Calculated properties

Formula	Space group	Case	Theory	Remark	Result	expt.
(0 0 1)-oriented PdNiSi2 surface	P21/m	11.7 Å film	DFT-LDA	doubtful: it includes the strain energy of another functional's geometry	γ_surf 2.16 J/m2	-
TiB	Pnma	Nb substituting for Ti, 1 in 16	r2SCAN+SOC	doubtful: it includes the strain energy of another functional's geometry	substitution energy E_sub 0.04 eV	-
Cu	Fm-3m	neutral Cu vacancy, 27-atom cell, from the pure elements	EAM (force field)	-	formation energy E_f 1.29 eV	Cu (Fm-3m): vacancy formation energy 1.17 eV (formation entropy assumed 1.5k, dilatometry and X-ray diffraction)
TiTaAl6	Cmmm	substitutional scandium impurity at the titanium site, 1 in 4	DFT (PBEsol)	-	unit-cell edge length a 5.421 angstrom; cell length b 8.590 angstrom; c-axis lattice parameter 5.424 angstrom; average distance from the dopant site to its 12 nearest neighbors 2.858 angstrom; relative change in mean atomic volume 1.226 %	-
TaNbC2	P-6m2	-	DFT-LDA	doubtful: it includes the strain energy of another functional's geometry	E_form -0.56 eV per atom	-
Fe3Ni2	C2/m	-	AM05	-	net magnetization 1.76 Bohr magnetons per atom	Fe0.6Ni0.4 (alloy, Fm-3m): saturation moment per atom 1.82 μB
NbPS	Immm	neutral vacancy on the phosphorus sublattice, 30-atom cell, from the pure elements	r2SCAN meta-GGA	-	formation energy E_f 1.47 eV	-
Sb4S3Te3	-	substitutional germanium impurity at the antimony site (next to 1 S) in a sheet, 1 in 8	DFT (PBE)	doubtful	net spin magnetic moment per cell 0.318 Bohr magnetons; largest on-site spin moment 0.033 Bohr magnetons	-
(1 1 0)-oriented CsCl-type MgAu surface	-	18.7 Å film	DFT (PBEsol)	-	density of electronic states g(E) within roughly 0.2 eV on either side of the Fermi level 0.329 states/eV per atom	-
(10-10)-oriented L11 NiCu surface	-	5.7 Å film	DFT (PBEsol)	doubtful	spin polarization ratio near the Fermi energy -59.51 %	-
VWN2	P-6m2	substitutional cobalt impurity at the vanadium site (site 1 of 2), 16.7% Co	DFT (PBEsol)	-	density of electronic states g(E) within roughly 0.4 eV on either side of the Fermi level 0.433 states/eV per atom; spin polarization ratio near the Fermi energy -6.33 %; net spin magnetic moment per cell 1.085 Bohr magnetons; largest on-site spin moment 1.001 Bohr magnetons	-
AlIn2Ga2P5	I-4m2	-	DFT-LDA	-	E_form -0.36 eV per atom	-
rhombohedral Bi2Se3	R-3m	sheet, 3 layers	HSE06@PBE	-	electron affinity χ 4.98 eV	-
NiFe	P4/nmm	-	DFT (PBE)	doubtful	spin polarization ratio near the Fermi energy -43.72 %	-
(0 1 0)-oriented Sr3P4 surface	Fdd2	4.3 Å film	DFT (PBEsol)	-	electron affinity χ 1.91 eV	-
LuCu5	F-43m	substitutional platinum impurity at the copper site (6-fold site), 1 in 20	r2SCAN meta-GGA	-	substitution energy E_sub -1.28 eV	-